ZrO2 with the monoclinic P21/c structure and 6.25% cationic substitution by Ti, clamped to the polar phase's (001) plane at 0% biaxial strain, in its own lowest orientation, one quasi-random Zr30Ti2O64 cell; r²SCAN (remark: not checked against measurements); mean static dielectric constant at fixed strain 21.7; static ε_zz at fixed strain, z along the film normal, the long axis along z and the twofold axis normal to z 17.7; tr(ε_∞)/3 5.00; lowest principal low-frequency permittivity at constant strain, electronic plus ionic 17.2; middle eigenvalue of the static dielectric tensor at fixed strain 23.8; largest principal static dielectric constant at fixed strain 24.2
Hf0.5Zr0.5O2 in the tetragonal P42/nmc structure with Lu replacing 6.25% of the cations, charge-balanced by vacancies on 1.56% of the O sites, clamped to the polar phase's (111) plane at -2% biaxial strain, in its own lowest orientation, one quasi-random Hf15Zr15Lu2O63 cell; r2SCAN+rVV10 (remark: this method missed its lab check; the tetragonal cell is distorted, and is tetragonal only on average); mean static dielectric constant at fixed strain 32.7; out-of-plane static permittivity at fixed strain, fourfold axis about 55° from the film normal 36.6; lowest principal low-frequency permittivity at constant strain, electronic plus ionic 19.5; middle eigenvalue of the static dielectric tensor at fixed strain 34.8; largest principal static dielectric constant at fixed strain 43.8
m-Hf0.5Zr0.5O2 (P21/c), clamped to the polar phase's (111) plane at +2% biaxial strain, in its own lowest orientation, one quasi-random Hf16Zr16O64 cell; r2SCAN+rVV10 (remark: not checked against measurements); mean static dielectric constant at fixed strain 19.8; ε_⊥ at constant strain (long axis ≈55°, twofold axis ≈55° to the film normal, normal within the obtuse monoclinic angle) 20.5; tr(ε_∞)/3 4.88; lowest principal low-frequency permittivity at constant strain, electronic plus ionic 16.7; middle eigenvalue of the static dielectric tensor at fixed strain 20.8; largest principal static dielectric constant at fixed strain 21.8
TiO2 in the anatase structure with Ti-site substitution of 1 Zr per 8 f.u., (001) film at 0% biaxial strain, space group P-42m, the ideal anatase cell's axes a ≤ b, single domain at 0 K and fixed strain; r2SCAN+rVV10 with PBEsol's Born charges and ε∞ (remark: this method missed its lab check); mean static dielectric constant ε_0 61.3; static out-of-plane permittivity 25.8; static ε_r (E ∥ a) 79.1; static permittivity in the b direction 79.1; static dielectric constant along c 25.8
tetragonal (P42/nmc) Hf0.5Zr0.5O2 with Al on 6.25% of the cation sites, Ce on 3.12% of the cation sites and compensating vacancies on 1.56% of the O sites, stress-free, one quasi-random Zr15Hf14Al2CeO63 cell; LDA (remark: the same calculation in r2SCAN+rVV10 missed its lab check; the tetragonal cell is distorted, and is tetragonal only on average; the cell is held, and may deform if free); mean static dielectric constant at fixed strain 33.1; lowest principal low-frequency permittivity at constant strain, electronic plus ionic 20.7; middle eigenvalue of the static dielectric tensor at fixed strain 37.7; largest principal static dielectric constant at fixed strain 40.9
polar orthorhombic (Pca21) ZrO2 with Ga on 6.25% of the cation sites and compensating vacancies on 1.56% of the O sites, (001) film at +3% biaxial strain, one quasi-random Zr30Ga2O63 cell; LDA (remark: not checked against measurements); mean static dielectric constant at fixed strain 29.8; κ along the surface normal of the film (static, fixed strain) 33.4; tr(ε_∞)/3 5.41; static dielectric constant along the long a axis at fixed strain 22.5; ε_22(0), electronic plus ionic, at fixed strain 33.5; static k value along the polar c axis at fixed strain 33.4
La,Ce-codoped m-Hf0.5Zr0.5O2 (P21/c), 12.5% La and 6.25% Ce per cation site, compensating V_O on 3.12% of O sites, stress-free, one quasi-random Hf13Zr13La4Ce2O62 cell; HSE; mean static dielectric constant at fixed strain 20.6; lowest principal low-frequency permittivity at constant strain, electronic plus ionic 18.1; middle eigenvalue of the static dielectric tensor at fixed strain 20.9; largest principal static dielectric constant at fixed strain 22.8
ZrO2 in the tetragonal P42/nmc structure with In replacing 6.25% of the cations, charge-balanced by vacancies on 1.56% of the O sites, clamped to the polar phase's (001) plane at -2% biaxial strain, in its own lowest orientation, one quasi-random Zr30In2O63 cell; GGA-PBEsol (remark: the same calculation in r2SCAN+rVV10 missed its lab check); mean static dielectric constant at fixed strain 40.5; static permittivity normal to the film at fixed strain, with its fourfold axis in the film's plane 54.4; lowest principal low-frequency permittivity at constant strain, electronic plus ionic 20.7; middle eigenvalue of the static dielectric tensor at fixed strain 46.0; largest principal static dielectric constant at fixed strain 54.9
polar o-HfO2 with 6.25% of the cations replaced by La and 1.56% of the O sites left vacant as compensation, (111) film at +2% biaxial strain, one quasi-random Hf30La2O63 cell; LDA (remark: not checked against measurements); mean static dielectric constant at fixed strain 25.1; κ along the surface normal of the film (static, fixed strain) 23.8; tr(ε_∞)/3 5.12; static dielectric constant along the long a axis at fixed strain 21.5; ε_22(0), electronic plus ionic, at fixed strain 26.4; static k value along the polar c axis at fixed strain 27.3
monoclinic (P21/c) HfO2 with Y on 3.12% of the cation sites, Gd on 3.12% of the cation sites and compensating vacancies on 1.56% of the O sites, stress-free, one quasi-random Hf30YGdO63 cell; GGA-PBEsol; mean static dielectric constant at fixed strain 18.2; lowest principal low-frequency permittivity at constant strain, electronic plus ionic 15.1; middle eigenvalue of the static dielectric tensor at fixed strain 18.9; largest principal static dielectric constant at fixed strain 20.5
vacancy-compensated Y-doped Hf0.5Zr0.5O2 (monoclinic, P21/c) with 12.5% Y on cation sites and 3.12% vacancies on O sites, clamped to the polar phase's (111) plane at +2% biaxial strain, in its own lowest orientation, one quasi-random Hf14Zr14Y4O62 cell; r2SCAN+rVV10 (remark: not checked against measurements); mean static dielectric constant at fixed strain 19.2; ε_⊥ at constant strain (long axis ≈55°, twofold axis ≈55° to the film normal, normal within the obtuse monoclinic angle) 19.6; tr(ε_∞)/3 4.70; lowest principal low-frequency permittivity at constant strain, electronic plus ionic 16.9; middle eigenvalue of the static dielectric tensor at fixed strain 19.7; largest principal static dielectric constant at fixed strain 20.9
HfO2 in the tetragonal P42/nmc structure with Ca replacing 3.12% of the cations, charge-balanced by vacancies on 1.56% of the O sites, clamped to the polar phase's (111) plane at -3% biaxial strain, in its own lowest orientation, one quasi-random Hf31CaO63 cell; GGA-PBEsol (remark: the same calculation in r2SCAN+rVV10 missed its lab check; the tetragonal cell is distorted, and is tetragonal only on average); mean static dielectric constant at fixed strain 24.9; out-of-plane static permittivity at fixed strain, fourfold axis about 55° from the film normal 26.5; lowest principal low-frequency permittivity at constant strain, electronic plus ionic 17.1; middle eigenvalue of the static dielectric tensor at fixed strain 26.6; largest principal static dielectric constant at fixed strain 31.1
tetragonal (P42/nmc) HfO2 with Si on 12.5% of the cation sites, stress-free, one quasi-random Hf28Si4O64 cell; r2SCAN+rVV10 (remark: this method missed its lab check; the tetragonal cell is distorted, and is tetragonal only on average; the cell is held, and may deform if free); mean static dielectric constant at fixed strain 25.9; lowest principal low-frequency permittivity at constant strain, electronic plus ionic 17.0; middle eigenvalue of the static dielectric tensor at fixed strain 26.1; largest principal static dielectric constant at fixed strain 34.8
monoclinic (P21/c) HfO2 with Sr on 6.25% of the cation sites and compensating vacancies on 3.12% of the O sites, stress-free, one quasi-random Hf30Sr2O62 cell; r2SCAN+rVV10; mean static dielectric constant at fixed strain 17.6; lowest principal low-frequency permittivity at constant strain, electronic plus ionic 15.0; middle eigenvalue of the static dielectric tensor at fixed strain 18.5; largest principal static dielectric constant at fixed strain 19.3
ZrO2 in the tetragonal P42/nmc structure with La replacing 12.5% of the cations, charge-balanced by vacancies on 3.12% of the O sites, clamped to the polar phase's (111) plane at -2% biaxial strain, in its own lowest orientation, one quasi-random Zr28La4O62 cell; r2SCAN+rVV10 (remark: this method missed its lab check; the tetragonal cell is distorted, and is tetragonal only on average); mean static dielectric constant at fixed strain 34.1; out-of-plane static permittivity at fixed strain, fourfold axis about 55° from the film normal 40.6; lowest principal low-frequency permittivity at constant strain, electronic plus ionic 22.6; middle eigenvalue of the static dielectric tensor at fixed strain 31.3; largest principal static dielectric constant at fixed strain 48.6
perovskite CaTiO3:Sn (7 Sn_Ti per 8 f.u.), one quasi-random cell, stress-free, space group P-1, pseudocubic axes a ≤ b ≤ c, single domain at 0 K and fixed strain; GGA-PBEsol (remark: the same calculation in r2SCAN+rVV10 missed its lab check; r2SCAN+rVV10 overestimates undoped CaTiO3's permittivity); mean static dielectric constant ε_0 22.9; static ε_r (E ∥ a) 29.6; static permittivity in the b direction 19.5; static dielectric constant along c 19.6
rutile TiO2 with 1 Al for Ti and 1 interstitial H in 8 formula units, lowest arrangement found, (110) film at 0% biaxial strain, space group P1, the ideal rutile cell's axes a ≤ b, single domain at 0 K and fixed strain; r2SCAN+rVV10 with PBEsol's Born charges and ε∞ (remark: this method missed its lab check; the cell is polar, so this may be a frozen ferroelectric's response; undoped rutile TiO2 comes out much too soft); mean static dielectric constant ε_0 97.3; static out-of-plane permittivity 90.8; static ε_r (E ∥ a) 77.3; static permittivity in the b direction 88.9; static dielectric constant along c 126
anatase TiO2 with 3 Zr for Ti in 8 formula units, one quasi-random cell, stress-free, space group P2, the ideal anatase cell's axes a ≤ b, single domain at 0 K and fixed strain; GGA-PBEsol (remark: the same calculation in r2SCAN+rVV10 missed its lab check; a very soft mode makes the permittivity uncertain along one axis; the cell is polar, so this may be a frozen ferroelectric's response); mean static dielectric constant ε_0 84.1; static ε_r (E ∥ a) 110; static permittivity in the b direction 110; static dielectric constant along c 32.0
TiO2 (rutile), (100) film strained 25% of the way to the lattice of MoO2, space group C2, the ideal rutile cell's axes, single domain at 0 K and fixed strain; GGA-PBEsol (remark: the same calculation in r2SCAN+rVV10 missed its lab check; its symmetry isn't settled; undoped rutile TiO2 comes out much too soft); mean static dielectric constant ε_0 311; static out-of-plane permittivity 213; static ε_r (E ∥ a) 213; static permittivity in the b direction 270; static dielectric constant along c 449
polar orthorhombic Hf0.5Zr0.5O2 (space group Pca2_1) with 3.12% of the cations replaced by La and 1.56% of the anions replaced by F, stress-free, one quasi-random Zr16Hf15LaO63F cell; GGA-PBEsol; mean static dielectric constant at fixed strain 24.7; static dielectric constant along the long a axis at fixed strain 21.5; ε_22(0), electronic plus ionic, at fixed strain 27.1; static k value along the polar c axis at fixed strain 25.5
nitrogen-doped Hf0.5Zr0.5O2, monoclinic P21/c polymorph, 3.12% anion-site substitution, 1.56% of O sites vacant as compensation, stress-free, one quasi-random Hf16Zr16O61N2 cell; r2SCAN+rVV10; mean static dielectric constant at fixed strain 18.4; lowest principal low-frequency permittivity at constant strain, electronic plus ionic 15.6; middle eigenvalue of the static dielectric tensor at fixed strain 19.3; largest principal static dielectric constant at fixed strain 20.4
Sc,F-codoped monoclinic Hf0.5Zr0.5O2 (P21/c) with Sc on 6.25% of cation sites and F on 3.12% of anion sites, stress-free, one quasi-random Hf15Zr15Sc2O62F2 cell; r²SCAN; mean static dielectric constant at fixed strain 18.4; lowest principal low-frequency permittivity at constant strain, electronic plus ionic 15.4; middle eigenvalue of the static dielectric tensor at fixed strain 19.2; largest principal static dielectric constant at fixed strain 20.5
La/Sc co-doped SrTiO3 perovskite (2 La replacing Sr and 2 Sc replacing Ti per 8 f.u.), one quasi-random cell, stress-free, space group Cc, pseudocubic axes a ≤ b ≤ c, single domain at 0 K and fixed strain; r2SCAN+rVV10 with PBEsol's Born charges and ε∞ (remark: this method missed its lab check; the cell is polar, so this may be a frozen ferroelectric's response; omits the quantum motion that keeps real SrTiO3 non-polar); mean static dielectric constant ε_0 77.3; static ε_r (E ∥ a) 74.3; static permittivity in the b direction 74.3; static dielectric constant along c 83.2
Ruddlesden-Popper-type Sr3Ti2O7, (001) film at -1% biaxial strain, space group I4/mmm, the ideal Ruddlesden-Popper cell's axes a ≤ b, single domain at 0 K and fixed strain; GGA-PBEsol (remark: the same calculation in r2SCAN+rVV10 missed its lab check); mean static dielectric constant ε_0 77.0; static out-of-plane permittivity 32.7; static ε_r (E ∥ a) 99.2; static permittivity in the b direction 99.2; static dielectric constant along c 32.7
monoclinic P21/c HfO2 co-doped with Y (6.25%) and Nb (6.25%) on the cation sublattice, clamped to the polar phase's (001) plane at -2% biaxial strain, in its own lowest orientation, one quasi-random Hf28Y2Nb2O64 cell; r²SCAN (remark: not checked against measurements); mean static dielectric constant at fixed strain 17.7; static ε_zz at fixed strain, z along the film normal, the long axis along z and the twofold axis normal to z 15.1; tr(ε_∞)/3 4.66; lowest principal low-frequency permittivity at constant strain, electronic plus ionic 14.6; middle eigenvalue of the static dielectric tensor at fixed strain 18.9; largest principal static dielectric constant at fixed strain 19.6
polar o-Hf0.5Zr0.5O2 with 6.25% of the cations replaced by Sb and 1.56% of the O sites left vacant as compensation, stress-free, one quasi-random Hf15Zr15Sb2O63 cell; r2SCAN+rVV10; mean static dielectric constant at fixed strain 24.1; static dielectric constant along the long a axis at fixed strain 21.8; ε_22(0), electronic plus ionic, at fixed strain 25.4; static k value along the polar c axis at fixed strain 25.0
(La, F) co-doped rutile TiO2 with 2 La replacing Ti and 2 F replacing O in 8 formula units, lowest arrangement found, stress-free, space group P1, the ideal rutile cell's axes a ≤ b, single domain at 0 K and fixed strain; LDA (remark: the same calculation in r2SCAN+rVV10 missed its lab check; the rutile cell is partly reconstructed; undoped rutile TiO2 comes out much too soft); mean static dielectric constant ε_0 30.0; static ε_r (E ∥ a) 24.8; static permittivity in the b direction 25.5; static dielectric constant along c 39.6
layer-ordered Zr-doped m-HfO2 (P21/c, 25% of cations, consecutive cation planes filled in turn normal to the polar phase's a direction), stress-free, Hf24Zr8O64 cell; r2SCAN+rVV10; mean static dielectric constant at fixed strain 17.9; lowest principal low-frequency permittivity at constant strain, electronic plus ionic 14.6; middle eigenvalue of the static dielectric tensor at fixed strain 18.7; largest principal static dielectric constant at fixed strain 20.4
monoclinic (P21/c) ZrO2 with Cr on 18.8% of the cation sites and compensating vacancies on 4.69% of the O sites, stress-free, one quasi-random Zr26Cr6O61 cell; r²SCAN; mean static dielectric constant at fixed strain 19.2; lowest principal low-frequency permittivity at constant strain, electronic plus ionic 16.5; middle eigenvalue of the static dielectric tensor at fixed strain 20.1; largest principal static dielectric constant at fixed strain 21.0
vacancy-compensated Sc-doped ZrO2 (monoclinic, P21/c) with 6.25% Sc on cation sites and 1.56% vacancies on O sites, clamped to the polar phase's (111) plane at +1% biaxial strain, in its own lowest orientation, one quasi-random Zr30Sc2O63 cell; LDA (remark: not checked against measurements); mean static dielectric constant at fixed strain 20.6; ε_⊥ at constant strain (long axis ≈55°, twofold axis ≈55° to the film normal, normal within the obtuse monoclinic angle) 21.5; tr(ε_∞)/3 5.44; lowest principal low-frequency permittivity at constant strain, electronic plus ionic 18.8; middle eigenvalue of the static dielectric tensor at fixed strain 20.9; largest principal static dielectric constant at fixed strain 22.0
ZrO2 in the tetragonal P42/nmc structure with Ca replacing 6.25% of the cations, charge-balanced by vacancies on 3.12% of the O sites, clamped to the polar phase's (111) plane at -2% biaxial strain, in its own lowest orientation, one quasi-random Zr30Ca2O62 cell; r²SCAN (remark: the same calculation in r2SCAN+rVV10 missed its lab check; the tetragonal cell is distorted, and is tetragonal only on average); mean static dielectric constant at fixed strain 37.7; out-of-plane static permittivity at fixed strain, fourfold axis about 55° from the film normal 40.0; lowest principal low-frequency permittivity at constant strain, electronic plus ionic 25.9; middle eigenvalue of the static dielectric tensor at fixed strain 39.3; largest principal static dielectric constant at fixed strain 47.8
rutile TiO2 with 1 Ga for Ti and 1 P for Ti in 8 formula units, lowest arrangement found, stress-free, space group Cm, the ideal rutile cell's axes a ≤ b, single domain at 0 K and fixed strain; r2SCAN+rVV10 with PBEsol's Born charges and ε∞ (remark: this method missed its lab check; a very soft mode makes the permittivity uncertain along one axis; functionals give different space groups; the cell is polar, so this may be a frozen ferroelectric's response; undoped rutile TiO2 comes out much too soft); mean static dielectric constant ε_0 103; static ε_r (E ∥ a) 120; static permittivity in the b direction 120; static dielectric constant along c 66.8